Calculated properties

Q: What does r2SCAN+D3(BJ) give for a neutral vacancy on the F sublattice (site 3 of 5) in BaAgF5 (space group P-1) (calculated in a cell of 28 atoms)?
A: The net spin moment of the cell is 1 μB.

Q: What does HSE06+D3 give for GaAlTeS (space group P3m1)?
A: The theoretical band gap is 1.65 eV.

Q: What does HSE give for Y2Hf3Zn2 (space group R3m)?
A: The density of states within about 0.4 eV of the Fermi level is 0.523 states/eV per atom.

Q: What does r²SCAN give for Ta2RuCo3Ni2 (space group Cmmm)?
A: The volume is 12.5 Å³/atom.

Task: estimate the PET-MAD-S 1.6 (machine-learned potential) result for a neutral vacancy on the Se sublattice in Tl5Se2I (space group I4/mcm) (vs. pure elements, 32 atoms/cell).
Answer: formation energy 2.45 eV

Q: What does HSE give for ordered Cd0.5Zn0.5Se0.5Te0.5 (010) (space group Cc) (12.9 Å thick film)?
A: The theoretical band gap is 2.22 eV.

Task: estimate the r²SCAN result for a neutral vacancy on the Zr sublattice in ZrRhAs (space group F-43m) (calculated in a cell of 24 atoms).
Answer: mean outward shift of the defect site's first shell of neighbours -0.051 Å and largest shift of a host atom 0.051 Å

Task: estimate the HSE06+D3 result for a two-dimensional crystal of TiS2I2 (space group P-1) (2L).
Answer: cleavage energy 0.17 J/m2